Simulation summary

Calculations on the aqueous oxidation of the Si(OH)-Si back bond at a corner site of an H-capped Si10 cluster modelling silicon (111), by H2O2 with HF (3 further explicit waters, etchant at 1 mol/L, its parts already together, multistep oxidation) with PBE0-D3(BJ)/SMD//B3LYP-D4 (remark: this method missed its lab check) yield a ΔG‡(25 °C, largest rise from reactants or any earlier minimum) of 96.3 kJ/mol and a common logarithm of the transition-state theory (TST) rate per bond per second with 1 molar pre-associated etchant at 25 °C of -4.1. Calculations on the elementary step SiCl4* → SiCl3* + Cl* on the Co/Si-terminated CoSi(100) surface precovered by 1.3 iPr-amd nm⁻² (1.56 nm² cell, iPr-amd: N,N'-diisopropylacetamidinate) with harmonic transition-state theory on optB88-vdW//rev-vdW-DF2 (remark: the same calculation in rev-vdW-DF2 missed its lab check on clean surfaces' barriers; DFT didn't follow the whole path; may be too fast, as any rise to the separated fragments isn't counted) yield a log10(kf/s⁻¹) at 200 °C of 7.1, a log10(kf/s⁻¹) at 300 °C of 8.0 and a log10(kf/s⁻¹) at 400 °C of 8.7. With r2SCAN meta-GGA, we obtain for a C vacancy with added 4 H near the interface of SiO2 on the polar faces of 4H-SiC (3.8 Å into the 4H-SiC from interface 1, the Si face, (0001), of 4H-SiC against SiO2) (remark: one site in one model; one charge is only metastable; the same calculation in HSE06 missed its lab check) a thermodynamic charge-state transition energy (+1/0) measured from the valence band top of 4H-SiC of -0.69 eV. Calculations on the bond-breaking step SiI3CH3* → CH3* + SiI3* on the Mo/Si-terminated (110) slab of tetragonal MoSi2 with harmonic transition-state theory on RPBE//rev-vdW-DF2 (remark: a much lower path may exist) yield a log10(kf/s⁻¹) at 200 °C of -4.9, a log10(kf/s⁻¹) at 300 °C of -1.7, a log10(kf/s⁻¹) at 400 °C of 0.6, a log10 of the reverse reaction rate per site in s⁻¹ at unit coverages and 300 °C of 0.8 and a log10 of the reaction probability per incident gas molecule at 300 °C of -9.5. With optB86b-vdW on r2SCAN geometries, we obtain for Ta migration by the vacancy mechanism in Mo3Si [Pm-3n] (on Mo's site, paired with a vacancy of Mo, rich limits set by the pure elements or spontaneous vacancies, ignoring other compounds) (remark: the same calculation in r2SCAN missed its lab check; an upper bound; diffusion in real samples may be far faster) an activation energy of diffusion with equilibrium vacancies, Mo-rich of 5.24 eV and an activation energy of diffusion with equilibrium vacancies, Si-rich of 4.84 eV. With DLPNO-CCSD(T)/CBS//B3LYP-D4 plus ωB97M-V/SMD solvation, we obtain for the aqueous In(OH)2(H2O)-PH2 + HF reaction (In–P cleavage, InP cluster model) (2 further explicit waters, etchant at 1 mol/L, a path on which the metal first binds the new group) (remark: this method missed its lab check; the metal has fewer neighbors than in many solids, so may react far more easily than its film; the metal may hold too few waters; ωB97M-V's barriers on metals are below measured ones) a ΔG‡(25 °C, largest rise from reactants or any earlier minimum, incl. off-path) of 99.1 kJ/mol and a per-bond log10 TST rate (rate in s⁻¹) for 1 M etchant at T = 25 °C of -4.6. Calculations on Al(acac)Cl adsorbed on Al/Cu-terminated θ-CuAl2(101) (acac: acetylacetonate) with RPBE//rev-vdW-DF2 (remark: the same calculation in rev-vdW-DF2 missed its lab check) yield an E_f [Al(s)/CH4(g)/H2O(g)/HCl(g)/H2(g) references] of 3.68 eV. Calculations on the gas-phase oxidative addition of SiH2Cl2 to Pt(CH3)2(CO) to form PtH(SiHCl2)(CH3)2(CO) with collision-limit rate theory on PBE0-D3(BJ)//ωB97X-D3(BJ) (remark: the same calculation in ωB97M-V missed its lab check on rates; no saddle was found, and the real rate may be far lower; may be far slower at low pressure; the bond is only partly broken in the product) yield a log10 of an upper bound on the high-pressure-limit rate coefficient in cm³ molecule⁻¹ s⁻¹ at 100 °C of -9.6, a log10 of an upper bound on the high-pressure-limit rate coefficient in cm³ molecule⁻¹ s⁻¹ at 200 °C of -9.5, a log10 of an upper bound on the high-pressure-limit rate coefficient in cm³ molecule⁻¹ s⁻¹ at 300 °C of -9.5 and a log10 of an upper bound on the high-pressure-limit rate coefficient in cm³ molecule⁻¹ s⁻¹ at 400 °C of -9.5. Calculations on the aqueous reaction H2O2 + H16GeO2Si9 (SMILES [OH][Ge]1([OH])[SiH]2[SiH2][SiH]3[SiH2][SiH]([SiH2]2)[SiH2][SiH]1[SiH2]3) → H2O + H16GeO3Si9 (SMILES [OH][Ge]1([OH])[O][SiH]2[SiH2][SiH]3[SiH2][SiH]([SiH2]2)[SiH2][SiH]1[SiH2]3) (undissociated molecules at 1 mol/L in pure water, no explicit solvent) with r2SCAN-D4/SMD//B3LYP-D4 (remark: checked against only a few measurements) yield a Gibbs free energy of reaction at 25 °C of -424.5 kJ/mol. Calculations on an O atom (neighbours Zn at 1.93 Å (which has 4 O), Zn at 1.97 Å (3 O), In at 2.21 Å (5 O), In at 2.49 Å (5 O); 2.77 Å from the defect) at an O vacancy with one H 2.2 Å away (charge -1; as H on metal; the missing O was bonded to 2 In and 1 Zn; the metals nearest to the vacant site are In at 1.6 Å, In at 1.8 Å, Zn at 2.3 Å, In at 3.2 Å and In at 3.3 Å) in a-In-Zn-O (cation ratio In:Zn = 1:1) with r2SCAN meta-GGA (remark: such values missed their lab check; a learned potential made the glass; the structure isn't a minimum in HSE06; it may ionize in a larger cell; metals trap two of the electrons, and in HSE06 such forms are almost never as stable as charge +1) yield a ¹⁷O quadrupolar coupling constant C_Q of 2.73 MHz and a quadrupole asymmetry parameter η of 0.23. Calculations on randomly placed W atoms on Al sites in NiAl [Pm-3m] (6.1 per 100 lattice sites, or 12% of the Al sites) with GGA-PBEsol yield a minimum interatomic distance r_min for W-W pairs of 2.49 Å, a minimum interatomic distance r_min for W-Al pairs of 2.78 Å, a minimum interatomic distance r_min for W-Ni pairs of 2.40 Å, a minimum interatomic distance r_min for Al-Al pairs of 2.77 Å, a minimum interatomic distance r_min for Al-Ni pairs of 2.31 Å and a minimum interatomic distance r_min for Ni-Ni pairs of 2.64 Å. Calculations on the reaction CH2CCH* → CHCCH* + H* on Hf/N-terminated HfN(100) with optB88-vdW//rev-vdW-DF2 (remark: the same calculation in rev-vdW-DF2 missed its lab check) yield an activation energy from the adsorbed reactant of 1.20 eV. Calculations on Si2H6 on the GaN(0001) surface with 3/4 ML NH2 and 1/4 ML NH3 on the top Ga atoms (coverage 0.95 per nm², intact) with RPBE-D3//r2SCAN+rVV10 (remark: not checked against measurements; the slab has an unscreened polarization field) yield an adsorption energy, defined as E(adsorbate/surface) − E(surface) − E(free adsorbate) of -0.31 eV. Calculations on pyridine adsorbed on β-Si3N4(0001) with 6.0 Si-H and 6.0 NH per nm² (coverage 0.67 per nm², intact) with HSE06-D3//r2SCAN+rVV10 (remark: not checked against measurements) yield an adsorption energy, defined as E(adsorbate/surface) − E(surface) − E(free adsorbate) of -0.58 eV. With r2SCAN ΔSCF on r2SCAN+rVV10 geometries, we obtain for an O atom (in OH; bonded to H, and to 3 Rh of the surface) of the adsorbed product of the step H2O → OH* + H* (H2O dissociates at a bond to H) on bare Rh(111) (coverage 1.01 per nm²) (remark: not checked against measurements; the product may have lower forms) a XPS chemical shift of O 1s vs. O bonded to 2 H in H2O(g) (adsorbate-free surface work function added) of -3.57 eV, an O 1s binding-energy shift excluding final-state relaxation, with the pre-adsorption surface work function added (reference: O bonded to 2 H in gas-phase H2O) of 1.83 eV and a final-state (FS) term of the O 1s CLS (ref. O bound to 2 H in H2O gas, adsorbate-free surface WF added) of -5.40 eV. With PBEsol (partly with r2SCAN force constants) + T-matrix and Boltzmann transport, we obtain for interstitial Ni in bixbyite In2O3 [Ia-3] (charge +4, no free-carrier scattering) (remark: the same calculation in r2SCAN missed its lab check on dopants that give free carriers; the defect's scattering is probably a little low) a critical defect density nc for a 10% loss of lattice thermal conductivity (LTC) at room temperature of 8.9e+18 cm^-3 and a critical defect density nc for a 50% loss of lattice thermal conductivity (LTC) at room temperature of 1.6e+20 cm^-3. Calculations on gaseous MgCpI with ωB97X-D3(BJ) yield a total dipole moment of 2.95 D. Calculations on a bilayer of BiTeCl (Cl-Bi-Te from the bottom) on BiTeCl (Te-Bi-Cl from the bottom) sliding from AbC AcB to AbC BaC stacking (sites lettered from the bottom, anions in capitals) with optB86b-vdW (remark: not checked against measurements; sensitive to the choice of valence shells) yield a line energy of a shear domain wall in the Frenkel-Kontorova model of 0.562 eV/nm, a tensile-type domain boundary energy (Frenkel-Kontorova) of 0.920 eV/nm and a FK-model width of a tensile domain boundary of 4.22 nm. Calculations on the reaction Si2H6* → 2 SiH3* on Si-terminated IrSi(011) (axes b < a < c) precovered with 4.4 PF3 per nm² (1.57 nm² cell) with rev-vdW-DF2 (remark: this method missed its lab check on clean surfaces' barriers; only an estimate, as no saddle converged; further bonds break past the saddle) yield an activation energy from the adsorbed reactant of 1.35 eV and a TS energy vs. gas-phase reactant of 1.02 eV. With LAK ΔSCF on r2SCAN geometries, we obtain for an added Cl atom (bonded to 1 Ti at 2.43 Å and 3 Hf at 2.43 to 2.95 Å; 2.2 Å into the monoclinic HfO2(001) from the electrode's outer plane) at Cl on O's site (2.2 Å into the monoclinic HfO2(001) from the electrode's outer plane) in a stack of monoclinic-phase HfO2(001) capacitor with Ti3AlC(001) electrodes (remark: atoms' shifts narrowly missed their lab check; one small model of the interface; the stack's own moments are left out; the oxide's binding energies are probably too high) a Cl 2p3/2 core-electron binding energy (CEBE) from the Fermi level, with one-line calibration to experiment of 200.40 eV. Calculations on gaseous V(SMe)4 (name: tetrakis(methanethiolato)vanadium) with G0W0@ωB97X-D3(BJ)//ωB97X-D3(BJ) (remark: not checked against measurements) yield a binding energy of the occupied level numbered 13 from the HOMO, degenerate sets counted once of 15.0 eV, a binding energy of the occupied level numbered 14 from the HOMO, degenerate sets counted once of 19.8 eV, a binding energy of the occupied level numbered 15 from the HOMO, degenerate sets counted once of 23.9 eV and a binding energy of the occupied level numbered 16 from the HOMO, degenerate sets counted once of 24.0 eV. With LAK on r2SCAN geometries, we obtain for a Ga atom (bonded to 5 O; 3.13 Å from the defect) at interstitial H (charge -1; as H on metal; nearest metals In at 1.8 Å, In at 1.9 Å, In at 2.8 Å, Ga at 3.1 Å and In at 3.5 Å) in amorphous In-Ga-Zn-O (In:Ga:Zn = 5:1:6) (remark: such values missed their lab check; a learned potential made the glass; usually not the lowest form at this charge; includes a lasting rearrangement of the glass) a ⁷¹Ga C_Q of -8.9 MHz. Calculations on a C atom (in C3H10NSi; bonded to 3 H and Si; one of 3 alike) of reacted SiMe3(NHSiMe3) (split into C3H10NSi (on Hf) and C3H9Si (on O)) on bare monoclinic HfO2(001) (coverage 0.95 per nm²) with PBEsol ΔSCF on r2SCAN+rVV10 geometries (remark: its lab check passed, but had no case like this; the surface is metastable, as it has a lower form; other products may be lower) yield a C 1s binding energy (referenced to the vacuum level of the adsorbate-free surface, calibrated to one measured line) of 289.12 eV. Calculations on Al on Y's site next to N on O's site in cubic Y2O3 [Ia-3] (charge -1, C1 symmetry) with r2SCAN meta-GGA yield a ⟨d(Al–O)⟩ over 3 O neighbors of the defect Al of 1.892 Å, a nitrogen–aluminum bond distance in the defect center of 1.917 Å and a net integrated spin magnetization of 0 Bohr magnetons. With r2SCAN ΔSCF on r2SCAN+rVV10 geometries, we obtain for a C atom (in C6H18N3Sn; bonded to 3 H and N; one of 6 alike) of the adsorbed product of the step Sn(NMe2)4 → Sn(NMe2)3* + NMe2* on bare TiN(100) (coverage 0.86 per nm²) (remark: not checked against measurements; the product may have lower forms) a C 1s initial-state CLS (vs. C bonded to 3 H and N in gas-phase TDMASn, adsorbate-free surface work function added) of 0.15 eV. Calculations on a Cl-on-O substitution adjacent to a Sr-on-Zr substitution in monoclinic ZrO2 [P2_1/c] (charge -2, spin 1/2, on the O site with 3 Zr at a mean 2.09 Å, about C1 symmetry, nucleus: Zr with 7 O at 2.06 to 2.30 Å, 3.09 Å from the atom with the most spin) with DD-PBE0 on HSE06 geometries (remark: hardly checked against measurements for such a metal; much of the isotropic part may be the PAW potential's error; the isotropic part is numerically unsure by about 3 MHz; the orbital term is left out, and may be large; the isotropic part lacks core polarization) yield an a_iso(⁹¹Zr) of 34.8 MHz. With r2SCAN meta-GGA, we obtain for a Ga atom (bonded to 4 O; 3.52 Å from the defect) at interstitial H (charge -1; as a hydroxyl; nearest metals Zn at 2.3 Å, Zn at 2.5 Å, Zn at 2.8 Å, Zn at 3.0 Å and Zn at 3.4 Å) in amorphous Ga-Zn oxide (Ga:Zn = 1:5) (remark: not checked against measurements; a learned potential made the glass; metals trap two of the electrons, and in HSE06 such forms are almost never as stable as charge +1; includes a lasting rearrangement of the glass; without the cell's charged background, about 0.2 eV higher per unit of positive charge; with the core hole its sign may differ) an initial-state Ga 1s core-level binding energy shift relative to the Ga average in the defect-free film of -0.26 eV and an initial-state Ga 1s core-level shift (CLS) from the same atom's binding energy in the pristine structure of 0.01 eV. Calculations on the reaction Si-H* + PCl3 → Si-PCl2* + HCl (ligand exchange on a hydrogen-ended surface) on Si(100)-(2×1):H (one H per dimer atom) (1.18 nm² cell) with rev-vdW-DF2//r2SCAN+rVV10 (remark: not checked against measurements; a lower path may exist) yield an E(TS) − E(adsorbed reactants) of 1.62 eV, a relative energy of the TS (separated reactants = 0) of 1.30 eV, a reverse activation barrier Ea,r with respect to the adsorbed products of 1.62 eV and an overall energy barrier including desorption (largest rise from any state to a subsequent one) of 1.62 eV. With harmonic transition-state theory on rev-vdW-DF2, we obtain for the surface reaction CH3CH2I_ads → CH2CH2I_ads + H_ads on Mo(110) with 10.7 × 10¹⁴ cm⁻² of preadsorbed F (1.12 nm² cell) (remark: this method missed its lab check on clean surfaces' barriers; the layer has a lower arrangement that the search missed; the barrier may be too high, as the path starts above the reactants' lowest state; the layer rearranges into a higher form than its reference, and a lower one may exist) a log10(kf/s⁻¹) at 200 °C of 3.2, a log10(kf/s⁻¹) at 300 °C of 4.7 and a log10(kf/s⁻¹) at 400 °C of 5.8. With DD-RSH-CAM, we obtain for a Cu-on-Al substitution in GaAl3P4 [P-43m] (an ordered alloy) (remark: less sure for a partly filled d or f shell; this method missed its lab check) a (-1/0) charge transition level above the VBM of 0.46 eV, a (-1/0) charge transition level below the CBM of 2.00 eV, a (-2/-1) charge transition level above the VBM of 1.84 eV and a (-2/-1) charge transition level below the CBM of 0.62 eV. With GGA-PBEsol, we obtain for the band of the skeletal bend at C bonded to O and Ru (mixed with the skeletal bend at Ru bonded to six C and O; the 2nd highest in wavenumber of 3 such; 2 modes per cell) at the reacting site after the step Ru(dmbd)(CO)3 → Ru(dmbd)(CO)2* + CO (dmbd = 2,3-dimethylbutadiene) on hydroxylated α-Al2O3(0001) slab bearing 15.3 bridging OH per square nanometer of surface (1.4 nm² cell) (remark: such values missed their lab check in r2SCAN+rVV10; the product may have lower forms; less sure, as it couples to atoms that were held) an intensity-weighted band centre (harmonic) of 512 cm-1. With RPBE, we obtain for an ordered alloy with Bi on 1 of 8 N sites in AlN [P63mc] (wurtzite structure, neutral Al8N7Bi cell of symmetry P3m1, in shear on (10-10) along [-12-10], other stresses relaxed) (remark: not checked against measurements; earlier instabilities weren't tested) a theoretical strength in shear τth (first local maximum of the Cauchy stress) of 7.56 GPa, an engineering shear strain at peak shear stress of 14.9 % and an ideal shear strength change (τ_alloy − τ_host)/τ_host of -57.9 %.